compound, method, remark, log10 of the doping limit per cubic centimeter
"SnS with 10^19 sodium dopant atoms per cubic centimetre, synthesized at 400 °C with the anion share set to 1", VASP (PBEsol), "in holes, at the solubility limit", 20.31